First-principles data

Within r²SCAN+rVV10, the (011) surface of LiSr2Ge3 [Fddd] is found to have a surface energy of 0.76 J/m2.

Within r²SCAN+rVV10, the (0001) surface of GeSbTe [P-3m1] is found to have a surface energy of 0.19 J/m2.

The (010) surface plane of Mg$_{2}$AlTaN$_{4}$ [Pmn2$_{1}$, #31] was studied in r2SCAN meta-GGA, where its surface energy equals 1.33 J/m2.

The (150) surface of Hf3RhO [Cmcm] was studied in DFT (PBEsol), where its surface energy equals 1.92 J/m2.

The (33$\bar{1}$) surface plane of HgZn$_{2}$Te$_{3}$ [Cc, #9] was studied in r2SCAN meta-GGA, where its surface energy equals 0.26 J/m2.

Within r2SCAN meta-GGA, the (140) surface of NaMgCl3 [Pnma] is found to have a surface energy of 0.31 J/m2.

The (100) surface plane of KTaSb$_{2}$O$_{6}$ [Pa$\bar{3}$, #205] was studied in r²SCAN+U, where its surface energy equals 0.60 J/m2.

Within r2SCAN meta-GGA, the (101) surface of Ca2BiTaO6 [P21] is found to have a surface energy of 0.93 J/m2.